Crystal  Symmetry  Case  Theory  Remark  Binding energy (of the most stable configuration found, positive if they attract) [eV]
cubic intermetallic NiAl  Pm-3m  Ru-O pair (Ru on Ni's site and O off-centre on a vacant Ni site), CsCl type structure, 108-site supercell  r²SCAN  not checked against measurements; may include binding to the vacancy beside O  0.119